Calculated properties

| compound | space group | functional | result |
|---|---|---|---|
| Cd$_4$BeS$_5$ | I$\bar{4}$ | r²SCAN | hole mass (in the ab plane) 0.98 m_e; hole mass (along c) 1.1 m_e |
| CaInGa | P$\bar{6}$m2 | r²SCAN | quadrupole coupling size (Ga) 11.4 MHz; highest NQR line (Ga) 5.71 MHz |
| La$_8$CoPt$_2$ | C2/m | r²SCAN | states at Fermi level with spin-orbit coupling 0.90 per eV per atom; cohesive energy with spin-orbit coupling 4.63 eV/atom |
| Sr$_2$YPd$_4$Ge$_3$ | P$\bar{4}$m2 | r²SCAN | shear modulus 29.4 GPa; Young's modulus 79.1 GPa; Poisson ratio 0.35; density 7.13 g/cm³; hydrostatic bulk modulus 85.1 GPa; universal anisotropy index 0.28 |
| Zn$_2$Ga$_5$Al$_2$ | Ima2 | r²SCAN | states at the Fermi level 0.32 per eV per atom |
| Hf$_6$Sn$_2$Si | P$\bar{6}$2m | r²SCAN | shear modulus 73.3 GPa; Young's modulus 185 GPa; Poisson ratio 0.26; density 11.8 g/cm³; hydrostatic bulk modulus 128 GPa; universal anisotropy index 0.20 |
| CaOsBr$_6$ | C2/m | r2SCAN+rVV10 | electrons per atom (filled shells, Os 5d) 6.3; band centre from the valence band top (filled shells, Os 5d) -3.30 eV; electrons per atom (filled shells, Br 4p) 5.4; band centre from the valence band top (filled shells, Br 4p) -2.66 eV |
| ZnSnSbP | Cc | r2SCAN+rVV10 | hole mass (at 11° from c) 0.088 m_e; hole mass (along b) 0.57 m_e; hole mass (at 11° from the normal to the bc plane) 1.4 m_e |
| ordered Ba$_{1.5}$Ca$_{0.5}$Pt | C2/m | r2SCAN+rVV10 | field gradient Vzz (Ca) 1.10 ×10²¹ V/m²; field gradient's asymmetry (Ca) 0.08; quadrupole coupling size (Ca) 1.08 MHz; highest NQR line (Ca) 0.232 MHz |
| MgTiPt$_2$Bi$_2$ | I$\bar{4}$2d | HSE | calculated band gap 0.00 eV |
| Pd$_5$Pt$_2$Cu | I4/mmm | r²SCAN | calculated band gap 0.00 eV |
| Ba$_2$AgPuO$_6$ | I4/m | r2SCAN shifted to the HSE06 gap | refractive index at long wavelengths 2.44; electronic permittivity 5.94; refractive index at 589 nm 2.79; birefringence at long wavelengths 0.006; birefringence at 589 nm 0.143; onset of direct absorption at 1 per μm 2.22 eV |
| Ba3In2TeO9 | Immm | r²SCAN | elastic constant (C11) 239 GPa; elastic constant (C12) 84.8 GPa; elastic constant (C13) 80.2 GPa; elastic constant (C22) 229 GPa; elastic constant (C23) 83.9 GPa; elastic constant (C33) 239 GPa |
| Ca6S5 | C2/m | HSE | calculated least direct gap 0.99 eV; calculated band gap with spin-orbit coupling 0.90 eV |
| NdCo2Si2 | I4/mmm | r²SCAN | unscreened plasma energy of free electrons 4.09 eV; least unscreened plasma energy over polarisations 3.38 eV; lowest plasmon 16.45 eV; plasmonic quality −ε1/ε2 at 633 nm 0.01; sunlight absorbed by an opaque piece 48 %; daylight through a 10 nm film 37 % |
| SrGa$_4$O$_7$ | C2/c | r²SCAN | hydrostatic bulk modulus 101 GPa |